Computed values

Crystal & Symmetry & System & Method & Surface energy [J/m²] \\
\hline
Li2ZnSnTe4 & I-42m & (001) surface & DFT-r2SCAN & 0.3 \\
(100) Be4Ru surface & Cmcm, No. 63 & - & DFT-PBEsol & 2.6 \\